DFT results

[rVV10] 2H-WS2 [P63/mmc]: bulk modulus = 60 GPa [experimental value: bulk modulus 61 GPa]
[PET-OMat-S+D3(BJ) (machine-learned potential)] Mg3ZnTe4 [P-43m], biaxially strained by -1% in the (111) plane: volume = 31 Å³ per atom
[PBE] PbGe3O8 [Cmmm]: bulk modulus = 168 GPa
[LDA] BaZn2P2 [P-3m1]: computed band gap = 0.3 eV
[HSE06@PBE] zinc-blende GaN [F-43m], +3% biaxial strain in the (110) plane, other dimensions held: computed smallest direct gap = 2.428 eV [experimental value: unstrained GaN (zincblende, F-43m): band gap 3.23 eV (298 K)]
[PBEsol] KBiO2 [R-3m], fixed RbBiO2 cell: computed band gap = 0.9 eV
[PBEsol] AlIn5SbAs5 [Pm]: energy of formation = -0.2 eV per atom
[PBE+SOC] SiSn [Cm], uniaxial strain ∥ [010]: +0.75%: computed band gap = 0.0 eV
[r²SCAN] La2PtAuAl6 [Cm], at 4 GPa: computed band gap = 0.0 eV
[r²SCAN] SnSiO4 [C2221] (remark: doubtful): hole mass (harmonic mean over directions) = 3.932 m_e
[PBE+D3(BJ)] Si3C2Ge [P3m1]: density of states within about 0.2 eV of the Fermi level = 0.256 states/eV per atom
[HSE06@PBE] H4MgCdO4, sheet, +2% biaxial strain in its plane: computed smallest direct gap = 4.327 eV
[PET-OMat-S (machine-learned potential)] NaZnSb (sodium zinc antimonide) [P4/nmm]: lowest optical phonon at the zone centre (negative if imaginary) = 28.21 cm⁻¹
[PBEsol+D3] rhombohedral cesium germanium triiodide (remark: doubtful: this method may have relaxed the cell to another structure than the given one): bulk modulus = 24 GPa
[PBE] Sr2Ti2Sb2OF2 [I4/mmm], biaxially strained by +0.5% in the (001) plane: strain normal to the (001) plane = -0.538 %
[GW (G₀W₀@PBE)] α-lithium aluminum oxide [R-3m]: computed band gap = 8.9 eV